[DFT (r2SCAN)] TaRuPt2 (P4/mmm): ρλ figure of merit along the worst transport axis = 14.9 ×10⁻¹⁶ Ω m²
[DFT (r2SCAN)] CaPd4In6 (I-42m): ρλ figure of merit along the worst transport axis = 19.4 ×10⁻¹⁶ Ω m²
[DFT (r2SCAN)] La6FeIn2 (I4/mmm): ρλ figure of merit along the worst transport axis = 35.6 ×10⁻¹⁶ Ω m²
[DFT (r2SCAN)] LaCu5Ga2 (Immm): ρλ figure of merit along the worst transport axis = 16.1 ×10⁻¹⁶ Ω m²
[DFT (r2SCAN)] Pt4GaAl (Cmcm): ρλ figure of merit along the worst transport axis = 21.2 ×10⁻¹⁶ Ω m²
[DFT (r2SCAN)] Pd12Pt3Zn (P4/mmm): ρλ figure of merit along the worst transport axis = 14.2 ×10⁻¹⁶ Ω m², transport spin polarization Pt = 16 %
[DFT (r2SCAN)] Sc3PtGe3 (C2/m): ρλ figure of merit along the worst transport axis = 30.7 ×10⁻¹⁶ Ω m²
[DFT (r2SCAN)] Pd2Cu2AgAu2 (C2/m): ρλ figure of merit along the worst transport axis = 14.9 ×10⁻¹⁶ Ω m²
[r²SCAN+rVV10] SrLa2Bi9 (P4/mmm): ρλ figure of merit along the worst transport axis = 17.7 ×10⁻¹⁶ Ω m²
[DFT (r2SCAN)] Ti3CO (C2/c): ρλ figure of merit along the worst transport axis = 29.5 ×10⁻¹⁶ Ω m²
[DFT (r2SCAN)] PdIrTe3 (Cmc2_1): ρλ figure of merit along the worst transport axis = 23.3 ×10⁻¹⁶ Ω m²
[DFT (r2SCAN)] Y2Ir3PdGa4 (P-4m2): ρλ figure of merit along the worst transport axis = 27.3 ×10⁻¹⁶ Ω m²
[DFT (r2SCAN)] Pt12Si5 (I4/m): ρλ figure of merit along the worst transport axis = 23.9 ×10⁻¹⁶ Ω m²
[DFT (r2SCAN)] Li3Mg3In2 (R3m): ρλ figure of merit along the worst transport axis = 20.1 ×10⁻¹⁶ Ω m²
[DFT (r2SCAN)] La3NiPt (C2/m): ρλ figure of merit along the worst transport axis = 29.5 ×10⁻¹⁶ Ω m², transport spin polarization Pt = 5 %
[DFT (r2SCAN)] Sr2PdPt4Si3 (P-4m2): ρλ figure of merit along the worst transport axis = 26.2 ×10⁻¹⁶ Ω m²